CsTlClBr (#99)
functional: GGA-PBEsol
remark: doubtful: it includes the strain energy of another functional's geometry
formation energy per atom: -1.4 eV atom⁻¹